First-principles data

With r2SCAN, we obtain for zinc(II) oxide [F-43m] an elastic constant C11 of 177 GPa, an elastic constant C12 of 138 GPa and an elastic constant C44 of 66.9 GPa. Calculations on YAlTe2 [Pm] with r2SCAN+rVV10 yield an rms displacement u_rms of Y along [100] at T = 298 K of 0.083 Å, a root-mean-square displacement of yttrium atoms along b at 298 K of 0.086 Å, an rms vibrational amplitude of yttrium in the c direction at 298 K of 0.091 Å, an rms displacement u_rms of Al along [100] at T = 298 K of 0.136 Å, a root-mean-square displacement of aluminum atoms along b at 298 K of 0.097 Å and an rms vibrational amplitude of aluminum in the c direction at 298 K of 0.096 Å. Calculations on gadolinium pyrosilicate [P21/c] (T/K = 600) with r2SCAN yield a 3rd-order/2nd-order force ratio in percent for thermal displacements with classical statistics of 18, a percent of heat-carrying phonon scattering due to four-phonon processes of 11 and a 100 × κ_C/(κ_P + κ_C) of 35. Calculations on KNaReH9 [Pnma] (T/K = 300) with r2SCAN yield a frequency ω at which the normalized cumulative κ_L of 100 nm grains reaches 50% of 42 cm-1 and a frequency ω at which the normalized cumulative κ_L of 100 nm grains reaches 90% of 73 cm-1. Calculations on electrons in Sr2GeF8 [C2/m] with HSE06 + spin-orbit coupling yield an absolute Seebeck coefficient S(T = 600 K) at doping level N = 1e+18 cm⁻³ of -529 uV/K, an absolute Seebeck coefficient S(T = 600 K) at doping level N = 1e+19 cm⁻³ of -333 uV/K, an absolute Seebeck coefficient S(T = 600 K) at doping level N = 1e+20 cm⁻³ of -152 uV/K and an absolute Seebeck coefficient S(T = 600 K) at doping level N = 1e+21 cm⁻³ of -42 uV/K. With r2SCAN, we obtain for InPO4 [Pnma] (at 300 K) a 3rd-order/2nd-order force ratio in percent for thermal displacements with classical statistics of 13, a percent of heat-carrying phonon scattering due to four-phonon processes of 11 and a 100 × κ_C/(κ_P + κ_C) of 8. With r2SCAN+rVV10, we obtain for HgSbP [P3m1] a √⟨u²⟩ per Cartesian component for Hg at 298 K of 0.133 Å, a √⟨u²⟩ per Cartesian component for Sb at 298 K of 0.113 Å and a √⟨u²⟩ per Cartesian component for P at 298 K of 0.115 Å. With r2SCAN, we obtain for hafnium disulphide [Fd-3m] (T/K = 600) a frequency ω at which the normalized cumulative κ_L of 100 nm grains reaches 50% of 44 cm-1 and a frequency ω at which the normalized cumulative κ_L of 100 nm grains reaches 90% of 81 cm-1. Calculations on SrSn2Te3 [P-3m1] with r2SCAN and r2SCAN+rVV10 yield a max. polar LO freq. of 161 cm-1. Calculations on LaSb5O12 [R-3m] (T/K = 600) with r2SCAN yield a lattice thermal conductivity along the a axis within a single 100 nm grain of 2.6 W m-1 K-1, a lattice thermal conductivity κ_L of an individual 100 nm crystallite along the b axis of 2.6 W m-1 K-1 and a κ_L ∥ c (within one 100 nm grain) of 1.5 W m-1 K-1. With r2SCAN, we obtain for Mg3BiSb [P3m1] (remark: signs depend on the cell's orientation) a second-order nonlinear coefficient d31 of -7.48 pm/V, a second-order nonlinear coefficient d22 of -4.76 pm/V and a second-order nonlinear coefficient d33 of 2.34 pm/V. Calculations on AgInGeS4 [I-4] with r2SCAN yield a piezoelectric stress coefficient e_33 maximized over crystal orientation of 0.26 C m⁻², an effective d_33 along the optimum direction of 5.2 pC/N, a maximum shear piezoelectric charge constant of 9.6 pC/N, an absolute value of the hydrostatic piezoelectric charge coefficient of 0.0 pC/N, a highest longitudinal piezoelectric coefficient g of 63.2 mV m/N and a maximum piezoelectric coupling k² for the thickness mode of 1.2 %.